{"compound": "RbSr2BiO5", "space_group": "Immm", "method": "SevenNet-l3i5 (machine-learned potential)", "E_f [eV/atom]": -1.92}
{"compound": "MoZrNbN2", "space_group": "R3m", "method": "PET-OMat-S (machine-learned potential)", "E_f [eV/atom]": -0.98}
{"compound": "Sr4Al5Sn", "space_group": "Amm2", "method": "WC", "remark": "doubtful: it includes the strain energy of another functional's geometry", "E_f [eV/atom]": -0.28}
{"compound": "Sn2Hg2SeTe3", "space_group": "R-3m", "method": "MS-B86bl", "remark": "doubtful: it includes the strain energy of another functional's geometry", "E_f [eV/atom]": -0.15}
{"compound": "Au3GeS4", "space_group": "Pmn21", "method": "DFT (r2SCAN)", "E_f [eV/atom]": -0.05}
{"compound": "Co3Ga", "space_group": "I4/mmm", "method": "RPA@PBEsol", "remark": "doubtful: it includes the strain energy of another functional's geometry", "E_f [eV/atom]": -0.09}
{"compound": "Sc5Rh4Cu", "space_group": "P4/mmm", "method": "DFT (PBEsol)", "E_f [eV/atom]": -0.87}
{"compound": "NiAgIr6", "space_group": "P4/mmm", "method": "optB88-vdW", "E_f [eV/atom]": 0.27}